First-principles data

| Compound | Case | Theory | Remark | net atomic charge on Xe (Bader) [e] | max. atomic displ. (host atoms) [Å] | Strain energy E_strain of the host glass [eV] |
|---|---|---|---|---|---|---|
| bond-switch-generated a-SiO2 of normal density | one Xe atom, most stable site in a single supercell, center 3.22 Å from the nearest unperturbed host atom, shortest guest–host distance d(Xe–O) = 3.28 Å, static | r2SCAN+rVV10 | the glass is a bond-switching model | 0.04 | 0.07 | 0.01 |